intermetallic NiAgCuAl in Pmmm, No. 47 was studied in EAM (force field) (remark: doubtful: it relaxed to a cell whose proportions differ from the given one's by over 8%), where its lowest optical phonon at the zone centre (negative if imaginary) equals 115.7 cm⁻¹.